Calculated properties

formula & symmetry & case & method & remark & result \\
\hline
gas-phase dissociative ionization e⁻ + Ga(NMe2)2 → Ga(NMe2) + NMe2⁺ (rearranged) + 2 e⁻ & - & - & ωB97M-V//ωB97X-D3(BJ) & not checked against measurements & thermodynamic threshold energy at 0 K 6.71 eV \\
ZrHfO4 & No. 7 & substitutional Rh on the Hf site, net spin 0 μB at charge -1 and 1 μB at charge -2 & r²SCAN & from an extrapolated curve; such barriers missed their lab check, and real ones can be far lower & classical electron-capture energy barrier from the crossing of the configuration-coordinate curves, initial charge -1 0.02 eV \\
monoclinic ZrO2 & - & C–Ti defect pair (C_O–Ti_Zr), charge +1, spin 1/2, on the O site with 3 Zr at a mean 2.09 Å, about C1 symmetry, nucleus: Zr with 6 O at 2.04 to 2.28 Å and 1 C at 2.39 Å, 2.39 Å from the atom with the most spin & HSE & hardly checked against measurements for such a metal; this charge is never the stable one; the isotropic part lacks core polarization & anisotropic component (A∥ − A_iso)/2 of the ⁹¹Zr hyperfine tensor -2.69 MHz \\
C-type Y2O3 & - & substitutional Al on the Y site, charge +2, spin 1, on the Y site with 6 O at a mean 2.28 Å, about C2 symmetry, nucleus: Y with 6 O at 2.21 to 2.37 Å, 2.32 Å from the atom with the most spin, mean of 2 alike & HSE & - & spin-up minus spin-down electron count in the atom's Voronoi cell -0.007 electrons; l = 0 projected spin population in the atom's PAW sphere -0.001 electrons; l = 1 component of the spin population in the atom's PAW sphere -0.004 electrons; d-projected spin magnetization within the atom's PAW sphere -0.008 electrons; atomic f spin population ρf (PAW sphere) 0.001 electrons \\
IrO2 & P42/mnm & P trapped at a vacancy of Ir, P next to 6 O & PBEsol on rescaled r2SCAN geometries & not checked against measurements & binding energy of interstitial phosphorus to the vacancy excluding ZPE (positive for attraction) 7.41 eV; trapping energy of interstitial phosphorus at the vacancy (positive if trapping is favourable, including r2SCAN zero-point energy) 7.46 eV \\
the reaction HCOOH* → CHOH* + O* on Ru(0001) precovered with 1.3 dmpd per nm² & - & 1.59 nm² cell, dmpd: 2,4-dimethylpentadienyl & rev-vdW-DF2 & - & O–C distance in the transition state, breaking bond 1.81 Å; ν_imag of the transition state (magnitude, slab frozen) 286 cm^-1; Bader charge on the adsorbate in the transition state (net) -0.71 e; ΔZPE‡ (forward) -0.03 eV \\
(-111)-oriented monoclinic HfO2 after surface hydroxylation (2.3 × 10¹⁴ terminal and 2.3 × 10¹⁴ bridging OH groups/cm²) & - & N atom (in C6H19N3OTa; bonded to 2 C and Ta, and to Hf of the surface) of the adsorbed product of the step O-Ta(NMe2)4* + H2O → O-Ta(NMe2)3(OH)* + HNMe2 (earlier: Ta(NMe2)5 binds at O-H and loses NMe2 as HNMe2), coverage 0.76 per nm² & HSE06 ΔSCF on r2SCAN+rVV10 geometries & its lab check passed, but had no case like this; the product may have lower forms & EB(N 1s) (adsorbate-free surface E_vac = 0, calibrated to one experimental line) 403.35 eV \\
a-InZnO (In:Zn = 1:1) & - & In atom (with a share of the trapped electrons; neighbours O at 2.13, 2.16 and 2.22 Å; nearest metal In at 3.09 Å; 1.66 Å from the defect) at an O vacancy (charge 0; the missing O was bonded to 2 In and 2 Zn; nearest metals In at 1.7 Å, In at 2.0 Å, Zn at 2.1 Å, Zn at 2.5 Å and In at 3.6 Å) & r2SCAN ΔSCF & not checked against measurements; a learned potential made the glass & ΔBE(In 3d) relative to the In mean in the defect-free film -0.22 eV \\
Co(CO)4 adsorbed on the Si-terminated CoSi2(111) surface pre-covered by 8.1 Cl nm⁻² & - & 1.12 nm² cell & optB88-vdW//rev-vdW-DF2 & the same calculation in rev-vdW-DF2 missed its lab check on clean surfaces; the surface itself rearranges; it binds differently on the clean surface & change in adsorbate binding energy from the clean surface (positive = weakened, negative = strengthened) 1.32 eV \\
rutile SnO2 & No. 136 & substitutional Al on the Sn site, net spin 2 μB at charge +1 and 1 μB at charge 0 & HSE & from an extrapolated curve; such barriers missed their lab check, and real ones can be far lower & Eb,p (classical, CC diagram, q = 0 before capture) 0.16 eV; hole capture barrier from Marcus theory (initial charge state 0) 0.15 eV \\
fluorine-covered α-cristobalite SiO2(101) at 4.9 F atoms/nm² & - & etch step (*O)2SiF2 + CF3(g) → (*O)SiF2• + *OCF3 (CF3• breaking the Si-O back bond, from the O side; once the site has reacted with 1 HF), 1.63 nm² cell & r2SCAN+rVV10 & not checked against measurements; other bonds change too & reaction energy ΔEr (product relative to isolated reactants) -0.16 eV \\
Pca2₁ ZrO2 with an uncompensated oxygen-vacancy concentration of 1.56% of the O sublattice & - & (001) film at +2% biaxial strain, Zr32O63 cell, uniform polarization reversal with the polar and spacer layers swapping roles & DFT-LDA & not checked against measurements & polarisation switching barrier 35.5 meV per formula unit; ΔE(reversed − initial), same dopant site occupancy 8.1 meV per formula unit; Ps = ΔP/2 along the c axis 51.4 μC/cm² \\
a-InGaO (In:Ga = 1:1) & - & O atom (of those within 4 Å) whose 1s level changes most at an O vacancy (charge 0) & r2SCAN with a full core hole & such values missed their lab check; a learned potential made the glass; some sites may ionize in a larger cell; some sites aren't minima in HSE06; some sites include a lasting rearrangement of the glass & 32-site average of the O K-shell photoabsorption threshold Eth (0.25 Mb crossing, 1 eV smearing, calibrated to the experimental ZnO peak position) 531.70 eV; lowest O K-edge XAS onset energy among 32 sites (at a cross section of 0.25 Mb, broadened by 1 eV, aligned to the experimental ZnO peak) 530.48 eV; onset energy E_onset of the O K absorption edge at 0.25 Mb (largest of 32 site values, 1 eV broadening, calibrated against the measured ZnO peak) 533.12 eV; 1σ width of the distribution of O K-edge absorption onset energies over 32 sites 0.61 eV; site-averaged O K-edge XANES onset energy (5 sites with 3 Ga nearest neighbors, 0.25 Mb cross-section criterion, 1 eV broadening, energy scale aligned with the measured ZnO peak) 532.74 eV; mean E_onset at the O K edge (11 sites bonded to 2 In + 1 Ga, threshold 0.25 Mb, broadening 1 eV, calibrated to expt. ZnO peak) 531.27 eV \\
(2×1)-reconstructed Si(100) carrying one Cl on every dimer atom & - & etch step Cl(g) → Cl (on its neighbour Si), with the surface's C-Si (the named bond) parted (the first reaction of Cl• near the C-Si dimer bond of (*Si)2(*SiCl)CCl; C in place of the reacting Si atom), 1.18 nm² cell & HSE06-D3(BJ)//r2SCAN+rVV10 with a ωB97M-V cluster correction & r2SCAN+rVV10 missed its lab check on barriers; another bond may react more easily; semilocal DFT tends to lower or remove radicals' barriers; the etchant has already bound at the start; the saddle may be that of another motion & ETS − E_intermediate 0.87 eV \\
wurtzite GaN & P63mc & P on N's site next to a vacancy of Ga, charge -3, Cs symmetry, local vibrational mode: the 2nd highest of 3, in a phonon gap & PBEsol at r2SCAN's lattice & its lab check passed, but had no case like this & harmonic frequency ω 404 cm^-1 \\
alpha-Al2O3 & R-3c & Be on Al's site, charge +2, spin 3/2, about C3 symmetry, nucleus: Al with 6 O at 1.83 to 2.00 Å, 1.9 Å from the atom with the most spin, mean of 3 alike & r2SCAN on HSE06 geometries & - & ²⁷Al nuclear quadrupole coupling constant (NQCC) -2.25 MHz; spin-up minus spin-down electron count in the atom's Voronoi cell -0.007 electrons \\
step RuO4* → RuO3* + O* on Cl-precovered CsCl-type RuSi(110) (Ru/Si termination, 6.2 Cl nm⁻²) & - & 0.97 nm² cell & rev-vdW-DF2 & the saddle has no imaginary mode on a rigid slab; the surface itself rearranges; the layer rearranges into a higher form than its reference, and a lower one may exist; the search may have missed a lower arrangement of the layer & Ru–O distance in the transition state, breaking bond 2.37 Å; Bader charge on the adsorbate in the transition state (net) -4.44 e; ΔZPE‡ (forward) -0.02 eV \\
gas-phase Al(C2H5)(CH3)2···Zn(C2H5)2 adduct formed prior to ligand exchange to Al(C2H5)2(CH3) and Zn(C2H5)(CH3) & - & singlet & PW6B95-D3(BJ)//ωB97X-D3(BJ) & not checked against measurements & ΔH(298 K) relative to separated reactants -47.9 kJ/mol \\
wurtzite AlN & - & Be–Zn defect pair (Be_Al–Zn_Al), charge -1, spin 1/2, about Cs symmetry, nucleus: N with 1 Be at 1.81 Å, 2 Al at 1.90 Å and 1 Zn at 2.24 Å, with the most spin & PBEsol on HSE06 geometries & - & isotropic part of the nitrogen-14 hyperfine tensor 12.4 MHz; ¹⁴N anisotropic hyperfine constant b (A∥ = a + 2b) 22.7 MHz; ¹⁴N quadrupole coupling constant e²qQ/h 4.52 MHz; spin-up minus spin-down electron count in the atom's Voronoi cell 0.484 electrons \\
amorphous 3:2:1 indium-gallium-zinc oxide & - & Ga atom (bonded to 4 O; 3.37 Å from the defect) at interstitial H (charge -1; as H on metal; nearest metals In at 1.9 Å, In at 1.9 Å, Zn at 2.3 Å, In at 2.7 Å and Ga at 3.3 Å) & r²SCAN & such values missed their lab check; a learned potential made the glass; usually not the lowest form at this charge & ⁷¹Ga NMR quadrupolar coupling parameter C_Q 19.9 MHz; asymmetry parameter η of the electric field gradient tensor 0.49 \\
hexagonal La2O3 with a bare (0001) surface & - & O atom (in CHO2; bonded to C, and to La of the surface; accepting an H bond from O) of reacted HCOOH (split into CHO2 (on La) and H (on O)), coverage 0.83 per nm² & r2SCAN on r2SCAN+rVV10 geometries & other products may be lower; a little less sure, as it converged slowly & final-state Bader charge of O, including the core-hole charge -0.72 e; adsorbate Bader electron gain in the core-hole state (overstates charge transfer) 0.16 \\
amorphous In-Ga-Zn oxide (In:Ga:Zn = 1:3:6) & - & Ga atom (neighbours O at 1.86, 1.88 and 1.91 Å; nearest metal Ga at 2.68 Å; 4.28 Å from the defect) with the most spin in its sphere at an O vacancy holding one H (charge 0; as H on metal; the missing O was bonded to 1 Ga and 3 Zn; nearest metals Zn at 1.5 Å, Ga at 2.0 Å, Zn at 2.5 Å, Ga at 3.1 Å and Zn at 3.1 Å) & r²SCAN & a learned potential made the glass; this form is never the stable one in HSE06 & site-projected s spin magnetisation (PAW sphere) 0.113 electrons; p contribution to the atom's net spin in its projector augmented-wave (PAW) sphere 0.109 electrons; d spin density integrated over the atom's PAW sphere 0.005 electrons \\
gas-phase reaction Ir(C5Me5)(chd) → Ir(chd) + C5Me5 & - & chd: 1,3-cyclohexadiene & a collision-limit estimate on PBE0-D3(BJ) & not checked against measurements & log10 of the upper-bound first-order rate constant (s⁻¹) in the high-pressure limit at 200 °C -35.6; log10 of the upper-bound first-order rate constant (s⁻¹) in the high-pressure limit at 300 °C -25.7; log10 of the upper-bound first-order rate constant (s⁻¹) in the high-pressure limit at 400 °C -18.8 \\
gaseous HfF4(CO) & - & name: carbonyltetrafluorohafnium & binary-encounter-Bethe (BEB) theory on G0W0 levels//ωB97X-D3(BJ) & not checked against measurements & electron-impact TICS at 15 eV 0.0197 Å²; electron-impact TICS at 20 eV 1.62 Å²; electron-impact TICS at 30 eV 4.97 Å²; electron-impact TICS at 50 eV 8.56 Å²; electron-impact TICS at 70 eV 10.1 Å²; electron-impact TICS at 100 eV 10.9 Å² \\
rupture of the Y–O linkage of Y(OH)2(H2O)–OSi(OH)3 (a molecular model of yttrium silicate) on reaction with HCl in water & - & 3 further explicit waters, etchant at 1 mol/L, its parts already together, a path on which the metal first binds the new group & ωB97M-V/C-PCM//B3LYP-D4 & this method missed its lab check; includes the metal's uptake of water; the metal may hold too few waters; forms with a further bridge, which can be much lower, were left out & relative Gibbs energy of the post-reaction complex (25 °C, separated reactants as zero) -138.1 kJ/mol \\
HCHO adsorbed on the Rh(111) surface precovered with 3.0 × 10^14 PF3/cm² & - & 1.01 nm² cell & rev-vdW-DF2 & - & net Bader charge of the adsorbate -0.41 e; Δφ on adsorption -0.15 eV; top harmonic vibrational frequency of the adsorbed species 2978 cm^-1 \\
a Si vacancy near the interface of HfO2 on Si(001) & - & 3.0 Å into the Si from interface 2, the lower (001) face of Si against HfO2, at a site bonded to 4 Si, Fermi level at the VBM of Si, against Si & HISS & one site in one model; a broken-symmetry spin state; not checked against measurements & E_form(q = 0) 3.97 eV \\
HCHO adsorbed on Ir(111) precovered with 2.9 CH2CHCH2 per nm² & - & 1.03 nm² cell & rev-vdW-DF2 & this method missed its lab check on clean surfaces; an adsorbed state may be short-lived & change in adsorbate binding energy from the clean surface (positive = weakened, negative = strengthened) 0.02 eV \\
Sc-doped GaAs (F-43m, 6.25% of Ga sites substituted, 1.4×10²¹ cm⁻³) & - & periodic array of neutral dopants, at the undoped r2SCAN lattice, no spin-orbit coupling & r²SCAN & not checked against measurements & free-carrier-to-dopant ratio n_free/N_dop (carriers in host bands) 0.00 \\
CuI & No. 216 & in shear on (111) along [1-10], other stresses relaxed & r²SCAN & - & strain normal to the shear plane at 21% shear strain -0.4 %; strain normal to the shear plane at 24.5% shear strain -0.6 %; strain normal to the shear plane at 28% shear strain -1.0 %; strain normal to the shear plane at 31.5% shear strain -1.3 %; strain normal to the shear plane at 35% shear strain -1.7 %; strain normal to the shear plane at 38.5% shear strain -2.0 % \\
Zr-alloyed PbTiO3 perovskite with 1 Zr on the Ti sublattice per 8 formula units & - & stress-free, space group P4mm, pseudocubic axes a ≤ b ≤ c & r2SCAN+rVV10 & not checked against measurements; functionals give different forms of the perovskite cell & a 3.910 Å; lattice parameter b 3.910 Å; unit-cell edge length c 4.204 Å; formula unit volume Vfu 64.28 Å3; mean bridging-anion bond angle between neighbouring octahedra 166.4 ° \\
SiGe (F-43m) with Be on 1.56% of the Si sites (3.7×10²⁰ cm⁻³) & - & ordered alloy, periodic array of neutral dopants, at the undoped r2SCAN lattice & r²SCAN & not checked against measurements & average linear lattice strain if the cell were allowed to relax -0.094 %; doping-induced linear strain coefficient β (ε = βN) -2.58 Å3; calculated band gap change due to dopant-induced lattice strain alone -0.004 eV \\